Computed values

Calculations on electrons in the conduction band of CuLaS2 (space group P21/c, monoclinic) with HSE06+SOC yield a Seebeck coefficient (1e+18 cm⁻³ doping, 300 K) of -430 μV K⁻¹, a Seebeck coefficient (1e+19 cm⁻³ doping, 300 K) of -238 μV K⁻¹, a Seebeck coefficient (1e+20 cm⁻³ doping, 300 K) of -97 μV K⁻¹ and a Seebeck coefficient (1e+21 cm⁻³ doping, 300 K) of -46 μV K⁻¹.
Calculations on hole carriers in O8Ta2Zn3 (space group C2/c, monoclinic) with r2SCAN+SOC (remark: The holes are so heavy that they may hop rather than move in bands, which the calculation assumes) yield a Seebeck coefficient (1e+18 cm⁻³ doping, 300 K) of 763 μV K⁻¹, a Seebeck coefficient (1e+19 cm⁻³ doping, 300 K) of 564 μV K⁻¹, a Seebeck coefficient (1e+20 cm⁻³ doping, 300 K) of 366 μV K⁻¹ and a Seebeck coefficient (1e+21 cm⁻³ doping, 300 K) of 172 μV K⁻¹.
Calculations on electrons in the conduction band of CdIn2Se4 (space group I-42m, tetragonal) with r2SCAN+SOC yield a Seebeck coefficient (1e+18 cm⁻³ doping, 300 K) of -243 μV K⁻¹, a Seebeck coefficient (1e+19 cm⁻³ doping, 300 K) of -88 μV K⁻¹ and a Seebeck coefficient (1e+20 cm⁻³ doping, 300 K) of -25 μV K⁻¹.
Calculations on hole carriers in cristobalite-type GeO2 (space group P41212, tetragonal) with r2SCAN+SOC yield a Seebeck coefficient (1e+18 cm⁻³ doping, 300 K) of 641 μV K⁻¹, a Seebeck coefficient (1e+19 cm⁻³ doping, 300 K) of 443 μV K⁻¹, a Seebeck coefficient (1e+20 cm⁻³ doping, 300 K) of 253 μV K⁻¹ and a Seebeck coefficient (1e+21 cm⁻³ doping, 300 K) of 118 μV K⁻¹.
With r2SCAN+SOC, we obtain for hole carriers in CaHNaO4Si (space group P21, monoclinic) (remark: The holes are so heavy that they may hop rather than move in bands, which the calculation assumes) a Seebeck coefficient (1e+18 cm⁻³ doping, 300 K) of 759 μV K⁻¹, a Seebeck coefficient (1e+19 cm⁻³ doping, 300 K) of 561 μV K⁻¹, a Seebeck coefficient (1e+20 cm⁻³ doping, 300 K) of 363 μV K⁻¹ and a Seebeck coefficient (1e+21 cm⁻³ doping, 300 K) of 172 μV K⁻¹.
Calculations on hole carriers in hexagonal SZn with r2SCAN+SOC yield a Seebeck coefficient (1e+20 cm⁻³ doping, 300 K) of 182 μV K⁻¹ and a Seebeck coefficient (1e+21 cm⁻³ doping, 300 K) of 64 μV K⁻¹.
Calculations on hole carriers in CaCl2 (space group P42/mnm, tetragonal) with HSE06+SOC yield a Seebeck coefficient (1e+18 cm⁻³ doping, 300 K) of 586 μV K⁻¹, a Seebeck coefficient (1e+19 cm⁻³ doping, 300 K) of 388 μV K⁻¹, a Seebeck coefficient (1e+20 cm⁻³ doping, 300 K) of 199 μV K⁻¹ and a Seebeck coefficient (1e+21 cm⁻³ doping, 300 K) of 68 μV K⁻¹.
Calculations on hole carriers in Al2AsP (space group P-4m2, tetragonal) with r2SCAN+SOC yield a Seebeck coefficient (1e+18 cm⁻³ doping, 300 K) of 520 μV K⁻¹, a Seebeck coefficient (1e+19 cm⁻³ doping, 300 K) of 328 μV K⁻¹, a Seebeck coefficient (1e+20 cm⁻³ doping, 300 K) of 164 μV K⁻¹ and a Seebeck coefficient (1e+21 cm⁻³ doping, 300 K) of 59 μV K⁻¹.
Calculations on hole carriers in Mg2OS (space group Pmmn, orthorhombic) with r2SCAN+SOC yield a Seebeck coefficient (1e+18 cm⁻³ doping, 300 K) of 615 μV K⁻¹, a Seebeck coefficient (1e+19 cm⁻³ doping, 300 K) of 417 μV K⁻¹, a Seebeck coefficient (1e+20 cm⁻³ doping, 300 K) of 219 μV K⁻¹ and a Seebeck coefficient (1e+21 cm⁻³ doping, 300 K) of 48 μV K⁻¹.
Calculations on hole carriers in Al4O12Sb2Sr (space group I4/m, tetragonal) with r2SCAN+SOC yield a Seebeck coefficient (1e+18 cm⁻³ doping, 300 K) of 572 μV K⁻¹, a Seebeck coefficient (1e+19 cm⁻³ doping, 300 K) of 375 μV K⁻¹, a Seebeck coefficient (1e+20 cm⁻³ doping, 300 K) of 188 μV K⁻¹ and a Seebeck coefficient (1e+21 cm⁻³ doping, 300 K) of 51 μV K⁻¹.
With HSE06+SOC, we obtain for electrons in K6MgO4 (space group P63mc) a Seebeck coefficient (1e+18 cm⁻³ doping, 300 K) of -418 μV K⁻¹, a Seebeck coefficient (1e+19 cm⁻³ doping, 300 K) of -226 μV K⁻¹, a Seebeck coefficient (1e+20 cm⁻³ doping, 300 K) of -77 μV K⁻¹ and a Seebeck coefficient (1e+21 cm⁻³ doping, 300 K) of -16 μV K⁻¹.
Calculations on holes in PtGeSe3 (space group C2/m) with r2SCAN+SOC (remark: The undoped crystal's own electrons and holes change the coefficient by 10 μV/K or more up to 10¹⁸ per cm³ at 900 K, and the second set's often at heavier doping and lower temperature too. Those values hang on the gap, and on giving electrons and holes the same relaxation time. r2SCAN usually makes a gap too narrow. HSE06 gives these bands a gap of 1.34 eV) yield a Seebeck coefficient (1e+18 cm⁻³ doping, 300 K) of 490 μV K⁻¹, a Seebeck coefficient (1e+19 cm⁻³ doping, 300 K) of 294 μV K⁻¹, a Seebeck coefficient (1e+20 cm⁻³ doping, 300 K) of 116 μV K⁻¹ and a Seebeck coefficient (1e+21 cm⁻³ doping, 300 K) of 24 μV K⁻¹.
With HSE06+SOC, we obtain for electrons in the conduction band of MgPt2Sb2Zr (space group I-42d, tetragonal) a Seebeck coefficient (1e+18 cm⁻³ doping, 300 K) of -282 μV K⁻¹, a Seebeck coefficient (1e+19 cm⁻³ doping, 300 K) of -122 μV K⁻¹, a Seebeck coefficient (1e+20 cm⁻³ doping, 300 K) of -54 μV K⁻¹ and a Seebeck coefficient (1e+21 cm⁻³ doping, 300 K) of -66 μV K⁻¹.
With HSE06+SOC, we obtain for electrons in Bi2TeS5 (space group Cmcm) a Seebeck coefficient (1e+18 cm⁻³ doping, 300 K) of -463 μV K⁻¹, a Seebeck coefficient (1e+19 cm⁻³ doping, 300 K) of -265 μV K⁻¹, a Seebeck coefficient (1e+20 cm⁻³ doping, 300 K) of -82 μV K⁻¹ and a Seebeck coefficient (1e+21 cm⁻³ doping, 300 K) of -8 μV K⁻¹.
With r2SCAN+SOC, we obtain for hole carriers in O6SrTa2 (space group P-31m, trigonal) a Seebeck coefficient (1e+18 cm⁻³ doping, 300 K) of 745 μV K⁻¹, a Seebeck coefficient (1e+19 cm⁻³ doping, 300 K) of 547 μV K⁻¹, a Seebeck coefficient (1e+20 cm⁻³ doping, 300 K) of 350 μV K⁻¹ and a Seebeck coefficient (1e+21 cm⁻³ doping, 300 K) of 157 μV K⁻¹.
With r2SCAN+SOC, we obtain for electrons in the conduction band of C2H18N8O8P2 (space group P-1, triclinic) a Seebeck coefficient (1e+18 cm⁻³ doping, 300 K) of -476 μV K⁻¹, a Seebeck coefficient (1e+19 cm⁻³ doping, 300 K) of -282 μV K⁻¹, a Seebeck coefficient (1e+20 cm⁻³ doping, 300 K) of -119 μV K⁻¹ and a Seebeck coefficient (1e+21 cm⁻³ doping, 300 K) of -55 μV K⁻¹.
With HSE06+SOC, we obtain for electrons in LiLa4AuO8 (space group Cmmm) a Seebeck coefficient (1e+18 cm⁻³ doping, 300 K) of -597 μV K⁻¹, a Seebeck coefficient (1e+19 cm⁻³ doping, 300 K) of -399 μV K⁻¹, a Seebeck coefficient (1e+20 cm⁻³ doping, 300 K) of -201 μV K⁻¹ and a Seebeck coefficient (1e+21 cm⁻³ doping, 300 K) of -39 μV K⁻¹.
Calculations on electrons in the conduction band of O6Pb2TiZr (space group P4mm, tetragonal) with r2SCAN+SOC yield a Seebeck coefficient (1e+18 cm⁻³ doping, 300 K) of -396 μV K⁻¹, a Seebeck coefficient (1e+19 cm⁻³ doping, 300 K) of -213 μV K⁻¹, a Seebeck coefficient (1e+20 cm⁻³ doping, 300 K) of -138 μV K⁻¹ and a Seebeck coefficient (1e+21 cm⁻³ doping, 300 K) of -60 μV K⁻¹.
With HSE06+SOC, we obtain for electrons in the conduction band of F7SrTa (space group P21/m, monoclinic) (remark: The electrons are so heavy that they may hop rather than move in bands, which the calculation assumes) a Seebeck coefficient (1e+18 cm⁻³ doping, 300 K) of -792 μV K⁻¹, a Seebeck coefficient (1e+19 cm⁻³ doping, 300 K) of -594 μV K⁻¹, a Seebeck coefficient (1e+20 cm⁻³ doping, 300 K) of -396 μV K⁻¹ and a Seebeck coefficient (1e+21 cm⁻³ doping, 300 K) of -195 μV K⁻¹.
With r2SCAN+SOC, we obtain for hole carriers in As2Er2Ni (space group P63/mmc, hexagonal) (remark: The undoped crystal's own electrons and holes change the coefficient by 10 μV/K or more up to 10²¹ per cm³ at 300 K, up to 10²¹ at 600 K and up to 10²¹ at 900 K, and the second set's often at heavier doping and lower temperature too. Those values, of which some even have their sign reversed, hang on the overlap, and on giving electrons and holes the same relaxation time. r2SCAN can close a real gap. In the DFT code and without spin-orbit coupling, HSE06 gives these bands no gap) a Seebeck coefficient (1e+18 cm⁻³ doping, 300 K) of -10 μV K⁻¹, a Seebeck coefficient (1e+19 cm⁻³ doping, 300 K) of -10 μV K⁻¹, a Seebeck coefficient (1e+20 cm⁻³ doping, 300 K) of -8 μV K⁻¹ and a Seebeck coefficient (1e+21 cm⁻³ doping, 300 K) of 0 μV K⁻¹.
Calculations on electrons in the conduction band of AgF5Pt (space group C2/c, monoclinic) with r2SCAN+SOC (remark: The undoped crystal's own electrons and holes change the coefficient by 10 μV/K or more up to 10¹⁹ per cm³ at 600 K and up to 10²⁰ at 900 K, and the second set's often at heavier doping and lower temperature too. Those values hang on the gap, and on giving electrons and holes the same relaxation time. r2SCAN usually makes a gap too narrow. HSE06 gives these bands a gap of 1.82 eV) yield a Seebeck coefficient (1e+18 cm⁻³ doping, 300 K) of -740 μV K⁻¹, a Seebeck coefficient (1e+19 cm⁻³ doping, 300 K) of -542 μV K⁻¹, a Seebeck coefficient (1e+20 cm⁻³ doping, 300 K) of -344 μV K⁻¹ and a Seebeck coefficient (1e+21 cm⁻³ doping, 300 K) of -146 μV K⁻¹.
With r2SCAN+SOC, we obtain for electrons in the conduction band of Al3O7SrY (space group Cmm2, orthorhombic) a Seebeck coefficient (1e+18 cm⁻³ doping, 300 K) of -397 μV K⁻¹, a Seebeck coefficient (1e+19 cm⁻³ doping, 300 K) of -207 μV K⁻¹ and a Seebeck coefficient (1e+20 cm⁻³ doping, 300 K) of -66 μV K⁻¹.
With r2SCAN+SOC, we obtain for holes in BaSr2Hf2O7 (space group I4/mmm) a Seebeck coefficient (1e+18 cm⁻³ doping, 300 K) of 631 μV K⁻¹, a Seebeck coefficient (1e+19 cm⁻³ doping, 300 K) of 433 μV K⁻¹, a Seebeck coefficient (1e+20 cm⁻³ doping, 300 K) of 242 μV K⁻¹ and a Seebeck coefficient (1e+21 cm⁻³ doping, 300 K) of 111 μV K⁻¹.
With HSE06+SOC, we obtain for electrons in HgCd2Se3 (space group Cc) a Seebeck coefficient (1e+18 cm⁻³ doping, 300 K) of -178 μV K⁻¹ and a Seebeck coefficient (1e+19 cm⁻³ doping, 300 K) of -55 μV K⁻¹.